Calculated properties

At the r²SCAN+D3(BJ) level, a Ga4 Mg1 Sr1(112̄0) slab [P6̄m2] (4.4 Å thick film) shows a work function Φ of 3.67 eV. According to MACE-MPA-0 (machine-learned potential), MgYO4 [Cm] has a volume per atom of 12.7 Å³ per atom. According to LDA, the point defect Va_Se⁰ (site 2 of 2) in S1 Se2 [P2₁] (supercell size: 48 atoms, chemical potential limit: S-rich) (remark: doubtful: it includes the strain energy of another functional's geometry) has an E_f of 1.49 eV. At the PBEsol level, the point defect P_O (site 2 of 3) in Ge2 Mn1 O7 Sr2 [P4̄2₁m] (substituted fraction x = 1/28) shows a substitutional energy of 4.28 eV.